Computed values

| formula | system | method | remark | result |
|---|---|---|---|---|
| bare Mo(110) slab | reaction [C4H9S]* + TaCl5 → Cl* + [C4H9S]TaCl4 at a full inhibitor layer of butanethiol (bound by BuSH → C4H9S* + ½ H2; 5.9 per nm²), 1.54 nm² cell, gas at 10 Pa | transition-state theory on rev-vdW-DF2//r2SCAN+rVV10 | not checked against measurements; an inhibitor lifts off the surface, over an unknown barrier; from a constrained structure, not a true saddle; includes a rearrangement of the surface; the separated products may be too high; the top may be a constrained point on the way into the layer; with estimated vibrations | log10 of the net rate per site in s⁻¹ at 250 °C, ignoring competing reactions -15.8; log10 of the net rate per site in s⁻¹ at 400 °C, ignoring competing reactions -12.3; log10 of the net rate per site in s⁻¹ at 550 °C, ignoring competing reactions -10.1 |
| a-Si3N4 with 4.3 NH2/nm² and 4.3 NH/nm² | reaction Mo(CO)6 → Mo(CO)5* + CO at a full inhibitor layer of pivalic acid (bound by tBuCOOH + NH2* → C5H9O2* + NH3; 3.4 per nm²), 1.16 nm² cell, gas at 10 Pa | transition-state theory on ωB97M-V//r2SCAN+rVV10 | not checked against measurements; from a constrained structure, not a true saddle; its edge-sharing tetrahedra may be unusually reactive; one patch of a glass that a learned potential made; the final products' energy is unknown; the slab has a lower form; with estimated vibrations | log10 of the net rate per site in s⁻¹ at 150 °C, ignoring competing reactions -67.8; log10 of the net rate per site in s⁻¹ at 250 °C, ignoring competing reactions -54.9; log10 of the net rate per site in s⁻¹ at 350 °C, ignoring competing reactions -46.1 |
| amorphous HfO2 with 6.7 OH per nm² | reaction O-H* + Hf(MeCp)2Me2 → O-Hf(MeCp)2Me* + CH4 (Hf(MeCp)2Me2 = dimethylbis(methylcyclopentadienyl)hafnium) at a full inhibitor layer of acetic acid (bound by AcOH + OH* → C2H3O2* + H2O; 6.7 per nm²), less one molecule per cell,, 1.19 nm² cell, gas at 10 Pa | transition-state theory on rev-vdW-DF2//r2SCAN+rVV10 | not checked against measurements; a surface atom is drawn up, over an unknown barrier; an unconfirmed saddle; one patch of a glass that a learned potential made; with estimated vibrations | log10 of the net rate per site in s⁻¹ at 150 °C, ignoring competing reactions -11.4; log10 of the net rate per site in s⁻¹ at 250 °C, ignoring competing reactions -9.6; log10 of the net rate per site in s⁻¹ at 350 °C, ignoring competing reactions -8.4 |
| TiN(100) (clean surface) | reaction Ru(EtCp)(dmpd) → Ru(dmpd)* + EtCp* (Ru(EtCp)(dmpd) = (2,4-dimethylpentadienyl)(ethylcyclopentadienyl)ruthenium) at a full inhibitor layer of butanal (bound by butanal → C4H7O* + ½ H2; 5.6 per nm²), less one molecule per cell,, 1.78 nm² cell, gas at 10 Pa | transition-state theory on rev-vdW-DF2//r2SCAN+rVV10 | not checked against measurements; a structure isn't fully relaxed; a surface atom is drawn up, over an unknown barrier; from a constrained structure, not a true saddle; its electronic state is in doubt; the final products' energy is unknown; with estimated vibrations | log10 of the net rate per site in s⁻¹ at 150 °C, ignoring competing reactions -77.9; log10 of the net rate per site in s⁻¹ at 250 °C, ignoring competing reactions -63.2; log10 of the net rate per site in s⁻¹ at 350 °C, ignoring competing reactions -53.3 |
| a-Al2O3 (7.2 OH/nm²) | reaction [C4H10O3P]* + Ru(tmm)(CO)3 → [C4H10O3P]Ru(tmm)(CO)2* + CO (Ru(tmm)(CO)3 = tricarbonyl(trimethylenemethane)ruthenium) at a full inhibitor layer of butylphosphonic acid (bound by BuPO3H2 + OH* → PC4H10O3* + H2O; 5.4 per nm²), less one molecule per cell,, 1.11 nm² cell, gas at 10 Pa | transition-state theory on HSE06-D3(BJ)//r2SCAN+rVV10 | not checked against measurements; one patch of a glass that a learned potential made; the reference layer relaxed to a lower form; the slab has a lower form; with estimated vibrations | log10 of the net rate per site in s⁻¹ at 150 °C, ignoring competing reactions -16.0; log10 of the net rate per site in s⁻¹ at 250 °C, ignoring competing reactions -13.2; log10 of the net rate per site in s⁻¹ at 350 °C, ignoring competing reactions -11.4 |
| methylated amorphous SiO2 (a model of SiOCH), with 2.8 Si-CH3 and 1.4 OH per nm² | reaction O-H* + Hf(MeCp)2Me(OMe) → O-Hf(MeCp)2(OMe)* + CH4 (Hf(MeCp)2Me(OMe) = methoxo(methyl)bis(methylcyclopentadienyl)hafnium), 1.45 nm² cell, gas at 10 Pa | transition-state theory on r2SCAN+rVV10 | this method missed its lab check on sticking probabilities; one patch of a glass that a learned potential made; the slab may have a lower form; with estimated vibrations | log10 of the net rate per site in s⁻¹ at 150 °C, ignoring competing reactions 0.1; log10 of the net rate per site in s⁻¹ at 250 °C, ignoring competing reactions -0.5; log10 of the net rate per site in s⁻¹ at 350 °C, ignoring competing reactions -0.9; log10 of the net rate per site in s⁻¹ at 450 °C, ignoring competing reactions -1.2 |
| bare W(110) slab | reaction Hf(NMe2)4 → Hf(NMe2)3* + NMe2* (Hf(NMe2)4 = tetrakis(dimethylamido)hafnium) at a full inhibitor layer of butyl(dimethylamino)dimethylsilane (bound by SiMe2(nBu)(NMe2) → SiC8H20N* + ½ H2; 2.0 per nm²), less one molecule per cell,, 1.48 nm² cell, gas at 10 Pa | transition-state theory on rev-vdW-DF2//r2SCAN+rVV10 | not checked against measurements; from a constrained structure, not a true saddle; the product can fall back, so it assumes a further step that takes 1 s; the top may be a constrained point on the way into the layer; with estimated vibrations | log10 of the net rate per site in s⁻¹ at 150 °C, ignoring competing reactions -4.0; log10 of the net rate per site in s⁻¹ at 250 °C, ignoring competing reactions -6.7; log10 of the net rate per site in s⁻¹ at 350 °C, ignoring competing reactions -8.8 |
| bare Ru(0001) slab | reaction Ru(tmm)(CO)3 → C7H5O3Ru* + H* (by C-H scission; Ru(tmm)(CO)3 = tricarbonyl(trimethylenemethane)ruthenium) at a full inhibitor layer of 3-hexyne (bound by hexyne → C6H9* + ½ H2; 3.2 per nm²), 1.57 nm² cell, gas at 10 Pa | transition-state theory on r2SCAN+rVV10 | not checked against measurements; assumes that the H is carried off; the inhibitors move aside, over an unknown barrier; with estimated vibrations | log10 of the net rate per site in s⁻¹ at 150 °C, ignoring competing reactions -17.8; log10 of the net rate per site in s⁻¹ at 250 °C, ignoring competing reactions -14.6; log10 of the net rate per site in s⁻¹ at 350 °C, ignoring competing reactions -12.4 |